First-principles data

| formula | symmetry | theory | optical reflectivity R at 450 nm [%] | optical reflectivity R at 550 nm [%] | optical reflectivity R at 633 nm [%] | optical reflectivity R at 650 nm [%] |
|---|---|---|---|---|---|---|
| Ba4SrMg5 | P4/mmm | DFT-r2SCAN | 52 | 56 | 49 | 48 |
| Mg3Zn2Ga | Cmmm | DFT-r2SCAN | 74 | 75 | 87 | 89 |